r²SCAN ΔSCF on r²SCAN+rVV10 geometries gives a surface Co atom (bonded to 9 Co, and to C of the adsorbate; 0.1 Å above the adsorbate-free surface's top heavy atom; one of 6 alike) beside reacted AlMe3 (split into CH3Al (on Co) and 2 × CH3 (on Co)) on adsorbate-free Co(0001) (adsorption density 1.19 nm⁻²) (remark: its lab check passed, but had no case like this; other products may be lower; about the mean of a spin-split line) a Co 2p3/2 CLS relative to the substrate component of -0.05 eV, a Co 2p3/2 core-level shift excluding final-state screening, relative to the same line of the substrate of -0.08 eV and a Co 2p3/2 final-state shift vs. the substrate line of 0.03 eV. r²SCAN ΔSCF on r²SCAN+rVV10 geometries gives a surface Co atom (bonded to 7 Si, and to Hf of the adsorbate; 0.5 Å below the adsorbate-free surface's top heavy atom) beside intact adsorbed HfCl4 on adsorbate-free CoSi2(111) cut to expose an intact Si-Co-Si sandwich layer (adsorption density 0.91 nm⁻²) (remark: its lab check passed, but had no case like this; at best metastable, as a reacted form is lower) a Co 2p3/2 CLS relative to the substrate component of 0.19 eV, a Co 2p3/2 core-level shift excluding final-state screening, relative to the same line of the substrate of 0.31 eV and a Co 2p3/2 final-state shift vs. the substrate line of -0.12 eV.